Q: What does r²SCAN+rVV10 give for IrTe2S6 (C2/m)?
A: The worst-axis resistivity scaling figure of merit ρ_0 × λ is 161 ×10⁻¹⁶ Ω m².

Q: What does r²SCAN give for D022 VPd3 (I4/mmm)?
A: The ⟨q_Bader⟩(V) is 1.28 e and the ⟨q_Bader⟩(Pd) is -0.43 e.

Task: estimate the r²SCAN result for YNi3Si2 (P6/mmm).
Answer: single-crystal elastic constant C11 246 GPa, single-crystal elastic constant C12 99.0 GPa, single-crystal elastic constant C13 122 GPa, single-crystal elastic constant C33 326 GPa and single-crystal elastic constant C44 96.4 GPa

Q: What does r²SCAN give for the 193Ir Mössbauer spectrum of MgIr2B2 (Fddd)?
A: The Ir Mössbauer isomer shift with respect to iridium metal is 1.00 mm/s.

Q: What does r²SCAN give for Sr2Zn5Si3 (P4mm)?
A: The Zn 3d electron count per atom (filled states) is 10, the band center ε_3d − E_F of occupied Zn states is -7.58 eV, the Si 3p electron count per atom (filled states) is 4.0 and the band center ε_3p − E_F of occupied Si states is -2.94 eV.

Q: What does r²SCAN give for TmNi3Ga2 (P6/mmm)?
A: The average volume of thulium atoms by Bader partitioning is 15.3 Å3, the average volume of nickel atoms by Bader partitioning is 14.0 Å3 and the average volume of gallium atoms by Bader partitioning is 14.5 Å3.

Task: estimate the r²SCAN result for NbSb (P213).
Answer: N_4d(E_F) of Nb in states/(eV·Nb atom) 1.32, N_5s(E_F) of Sb in states/(eV·Sb atom) 0.026 and N_5p(E_F) of Sb in states/(eV·Sb atom) 0.12

Task: estimate the r²SCAN shifted to the HSE06 gap result for La2O2(SeO3) (Pc).
Answer: refractive index at 589 nm normal to the bc plane 1.91, index of refraction along b at a wavelength of 589 nm 1.95 and n (E ∥ c, λ = 589 nm) 1.96